When a defect pair of F on the C site and As on the Si site in 4H-silicon carbide in P6_3mc (4H polytype, charge +1, spin 1/2, on the hexagonal site of Si and the quasi-cubic site of C, about C1 symmetry, nucleus: Si with 3 C at 1.86 to 1.88 Å, with the most spin) is calculated with r²SCAN on HSE06 geometries, the Voronoi spin population of the atom is 0.441 electrons.
When the reaction In-O-H* + GaMe3 → In-O-GaMe2* + CH4 (next cycle's ligand exchange; following O-H* + InMe3 → O-InMe2* + CH4 and then O-InMe2* + H2O → O-InMe(OH)* + CH4 and then O-InMe(OH)* + H2O → O-In(OH)2* + CH4; the grafted In is bonded to one O and one OH of the surface) on (101) face of α-cristobalite (SiO2) bearing 4.9 single silanols (≡Si–OH) per square nanometre (1.63 nm² cell) is calculated with r²SCAN+rVV10 (remark: the starting surface has a lower form), the d(Ga–O) of the new bond in the product is 1.84 angstrom.
We ran HSE06 on r²SCAN geometries on an O atom (bonded to 1 Ga and 2 Zn; 2.87 Å from the defect) at an O vacancy (charge 0; the missing O was bonded to 2 Ga and 2 Zn; nearest metals Ga at 1.6 Å, Ga at 1.8 Å, Zn at 2.5 Å, Zn at 2.6 Å and Zn at 2.8 Å) in a-GaZnO (Ga:Zn = 2:1) (remark: such values missed their lab check; a learned potential made the glass) and found that its electric quadrupole coupling constant C_Q of the O-17 nucleus is 5.50 MHz.
When a Zn atom (with a share of the trapped electrons; neighbours O at 1.91 and 1.97 Å; nearest metal Ga at 2.49 Å; 1.5 Å from the defect) at an O vacancy (charge 0; the missing O was bonded to 2 In, 1 Ga and 1 Zn; nearest metals Zn at 1.5 Å, Ga at 1.6 Å, In at 2.7 Å, In at 2.7 Å and Zn at 3.2 Å) in amorphous In-Ga-Zn-O (In:Ga:Zn = 2:1:2) is calculated with HSE06 ΔSCF on r²SCAN geometries (remark: not checked against measurements; a learned potential made the glass), the XPS chemical shift ΔEb of the Zn 2p level relative to its mean in the defect-free film is 0.19 eV.
We ran HISS on a defect pair of La on the Hf site and C on the O site in monoclinic hafnia in P2_1/c (on the O site with 4 Hf neighbours at a mean 2.20 Å, net spin 0 μB at charge -1 and 1 μB at charge -2, in a metastable form at charge -1) (remark: a lower electronic state was found) and found that its offset ΔQ of the potential energy curve minima for charge states -1 and -2 is 2.60 amu^½ Å and its maximum atomic displacement between charge states -1 and -2 is 0.15 angstrom.
When a defect pair of Sc on the Ga site and B on the Ga site in gallium nitride (charge +1, Cs symmetry, atom: the defect's B, with 3 N as neighbours) is calculated with r2SCAN meta-GGA, the ωE (stiffest axis, all other atoms clamped) is 865 cm^-1, the Einstein wavenumber along the intermediate principal axis (all other atoms fixed) is 814 cm^-1 and the lowest principal Einstein frequency of the atom with the rest of the lattice held fixed is 633 cm^-1.
When a single Si adatom on monolayer MoSe2 is calculated with HSE06//r²SCAN+rVV10 (remark: the same calculation in r2SCAN+rVV10 missed its lab check on barriers; functionals disagree on its spin), the adatom migration barrier for hopping in the most favorable direction is 0.183 eV.
When the band of the Si-O stretch of OH bonded to Si (mixed with the bend of OH bonded to Si; motion of the slab's own bonds; one mode per cell) at the reacting site after the step H2O(g) → OH* + H* (at two bonded surface atoms (bare Si and bare Si)) on H-terminated Si(110) (apart from the reaction site) (1.3 nm² cell) is calculated with rev-vdW-DF2 (remark: the product may have lower forms), the mean bond distance of the stretching bonds is 1.679 angstrom.
When the band of the bend of OH bonded to Ga (the lower in wavenumber of 2 such; one mode per cell) at the reacting site before the step O-H* + SiMe3(NMe2) → O-SiMe3* + HNMe2 on amorphous InGaZnO4 slab bearing 6.9 OH per square nanometer of surface (1.2 nm² cell) is calculated with DFT (PBEsol) (remark: such values missed their lab check in r2SCAN+rVV10; one small patch, and a learned potential made the glass), the harmonic frequency ω is 812 cm^-1.
We ran r2SCAN meta-GGA on InGaZnO4:H (R3m) at a doping concentration of 4.9×10²⁰ cm⁻³ (1% of O replaced) (crystal with Ga and Zn in separate layers, periodic array of neutral dopants, site beside 1 Ga and 3 Zn, at the undoped r2SCAN lattice, no spin-orbit coupling) (remark: the same calculation in HSE06 missed its lab check) and found that its computed band-gap change ΔEg for jellium electron doping of the pure host to the same carrier concentration is -0.001 eV, its upward shift of the absorption onset energy (pristine host, same electron density, uniform neutralising background) is 0.795 eV, its m*_opt (undoped host + jellium, same electron concentration) is 0.354 m0 and its unscreened free-carrier plasma energy of the undoped crystal with as many electrons and a uniform neutralising background is 1.38 eV.
When an O atom (bonded to 2 In and 1 Ga; 3.28 Å from the defect) at an O vacancy with one H 2.6 Å away (charge -1; as H on metal; the missing O was bonded to 2 In and 1 Ga; the metals nearest to the vacant site are Ga at 1.6 Å, In at 1.9 Å, In at 2.0 Å, Ga at 3.6 Å and In at 3.7 Å) in a-InGaO (In:Ga = 1:1) is calculated with LAK on r²SCAN geometries (remark: such values missed their lab check; a learned potential made the glass; metals trap two of the electrons, and in HSE06 such forms are almost never as stable as charge +1), the electric quadrupole coupling constant C_Q of the O-17 nucleus is 4.00 MHz.
We ran harmonic transition-state theory on r²SCAN+rVV10//rev-vdW-DF2 on Al(CH3)2Cl* → Al(CH3)2* + Cl* on Al/Sc-terminated Al3Sc(111) with 4.3 preadsorbed N(CH3)2 per nm² (1.16 nm² cell) (remark: the same calculation in rev-vdW-DF2 missed its lab check on clean surfaces' barriers; the barrier may be far too high, as the path may not begin at the reactant's lowest pose; the surface itself rearranges; the layer rearranges into a higher form than its reference, and a lower one may exist; a lower path, on which other bonds change too, may exist; any barrier to entering the layer is left out; may be too fast, as any rise to the separated fragments isn't counted) and found that its log₁₀ of the reaction probability per gas-surface collision at 300 °C, without blocking by the layer is -7.5.
When the aqueous equilibrium [Au(C2H4NO2)(H2O)] ⇌ [Au(C2H4NO2)(OH)]⁻ + H⁺ (ligand, in any protonation state: glycinate) is calculated with r²SCAN-D4/SMD//B3LYP-D4 with no outer waters and a literature proton hydration energy (remark: the same calculation in ωB97M-V/SMD missed its lab check; the method's mean absolute error on like measurements is 4.0 log units), the negative base-10 logarithm of the acid dissociation constant at 25 °C is 4.5.
We ran rev-vdW-DF2 on the activated complex for oxygen diffusion into the (100) face of copper (the most weakly bound atom of an adsorbed layer of 5.1 O atoms/nm² (3 per cell), with the others left on the surface, between its most stable site up to 2.15 Å deep and that 2.15 to 4.3 Å deep) and found that its O vib. freq. (fixed host, lower of 2 modes ⊥ to path) is 405 cm^-1 and its frequency ν of the stiffer of the two O vibrations perpendicular to the diffusion path, host held fixed is 579 cm^-1.
When the band of the bend of OH bonded to two Al (mixed with the rock of CH3 bonded to Si; the 3rd highest in wavenumber of 3 such; 3 modes per cell) at the reacting site before the step O-SiMe3* + AlMe3 → O-AlMe2* + SiMe4 (earlier: SiMe3(NMe2) binds at O-H and loses NMe2 as HNMe2) on hydroxylated α-Al2O3(0001) surface with 15.3 bridging OH groups per nm² (1.4 nm² cell) is calculated with r²SCAN+rVV10 (remark: such values missed their lab check in r2SCAN+rVV10), the ν̃_harm of the band's lowest-wavenumber component is 824 cm^-1, the highest harmonic normal-mode frequency within the band is 860 cm^-1, the harmonic wavenumber ν̃ probed by a surface-normal electric field is 857 cm^-1 and the harmonic frequency for in-plane polarization is 832 cm^-1.
We ran r²SCAN on r²SCAN+rVV10 geometries on an O atom (bonded to Mo; accepting 2 H bonds from O; one of 2 alike) of intact adsorbed MoO2Cl2 on OH-terminated AlN(0001) with H2O replacing OH on one in four of the top Al atoms (coverage 1.00 per nm²) (remark: the slab has an unscreened polarization field; the surface is metastable, as it has a lower form; less sure, as electrons probably drifted into a level that the hole pulls down) and found that its Bader atomic charge q(O) in the core-hole final state, hole charge counted is -0.60 e and its adsorbate Bader electron gain in the core-hole state (overstates charge transfer) is 0.23.